{"formula": "Si3H", "case": "two-dimensional crystal", "xc": "HSE06", "electron affinity χ [eV]": 3.42}
{"formula": "LiAg", "sg": "P3m1", "case": "neutral lithium-site vacancy (VLi) (site 1 of 2), 36-atom host supercell, Ag-rich regime", "xc": "r²SCAN+D4", "defect formation energy [eV]": 0.63}
{"formula": "L10 NiCu", "sg": "P4/mmm", "case": "(110) surface, 3.5 Å film", "xc": "PBEsol", "γ_surf [J/m²]": 2.28}
{"formula": "ordered NbAs0.75P0.25", "sg": "C2", "case": "substitutional molybdenum impurity at the niobium site (MoNb) (site 1 of 3), 1 out of 16", "xc": "optB88-vdW", "remark": "doubtful: it includes the strain energy of another functional's geometry", "energy of substitution [eV]": 1.05}
{"formula": "TiSi2O6", "sg": "C2", "xc": "PBEsol+U", "calculated E_gap [eV]": 4.52}
{"formula": "Zr3GeO8", "sg": "I-42m", "xc": "mBJ", "calculated largest eigenvalue gap in the neighborhood of the Fermi level [eV]": 5.120, "calculated occupied-unoccupied gap [eV]": 5.120}
{"formula": "WMo3S8", "sg": "Pmm2", "case": "Bi substituting for Mo (site 2 of 3), 1 in 6", "xc": "optB88-vdW", "remark": "doubtful", "M_tot per cell [μ_B]": 0.083, "maximum local spin moment [μ_B]": 0.021}
{"formula": "Co", "sg": "Fm-3m", "case": "(110) surface, 20.0 Å film", "xc": "PBEsol", "work function [eV]": 4.50, "experimental value": "Co (fcc, Fm-3m): work function = 5 eV"}
{"formula": "Ta2O5", "sg": "Pmmn", "case": "(010)-oriented surface, 19.7 Å thick film", "xc": "HSE06@PBE", "ionization potential [eV]": 6.84}
{"formula": "FeAsS", "sg": "P2_1/c", "case": "(001)-oriented surface, 10.5 Å thick film", "xc": "PBE+U", "remark": "doubtful: it includes the strain energy of another functional's geometry", "γ_surf [J/m²]": 1.07}
{"formula": "bcc K", "case": "(111)-oriented surface, 16.8 Å thick film", "xc": "RPBE", "DOS near EF (about ±0.2 eV) [states/eV per atom]": 0.892}
{"formula": "MnAu2Al", "sg": "Fm-3m", "xc": "PBEsol", "DOS near EF (about ±0.2 eV) [states/eV per atom]": 0.390, "mean carrier speed at the Fermi energy [10⁵ m/s]": 8.012, "degree of spin polarisation around EF [%]": -24.19, "maximum local spin moment [μ_B]": 3.605}
{"formula": "ordered Sn0.5Ge0.25Si0.25", "sg": "R3m", "case": "neutral tin-site vacancy (VSn) (next to 1 Si and 3 Sn), 28-atom supercell, elemental reference states", "xc": "PBEsol", "remark": "doubtful: it includes the strain energy of another functional's geometry", "defect formation energy [eV]": 0.81}
{"formula": "In8AsPSb6", "sg": "Imm2", "xc": "PBE", "ΔE_mix vs. Amm2 In4AsSb3 and Amm2 In4PSb3 [meV per atom]": 0.182}
{"formula": "Ga2Te3", "sg": "Cc", "xc": "PBE+D3", "calculated E_gap [eV]": 0.68, "experimental value": "Ga2Te3 (sphalerite type, F-43m): band gap = 1.1 eV"}
{"formula": "AgP2", "sg": "P21/c", "case": "(001) surface, 18.1 Å film", "xc": "PBE", "γ_surf [J/m²]": 0.91}